Q: What does r2SCAN+SOC give for the (100) surface of Cs2PbF2Cl2 [I4/mmm] (7.3 Å film)?
A: The electron affinity is 2.01 eV.

Task: estimate the PET-MAD-S 1.6 (machine-learned potential) result for LaYAl2 [P4/mmm].
Answer: volume 25.5 Å³ per atom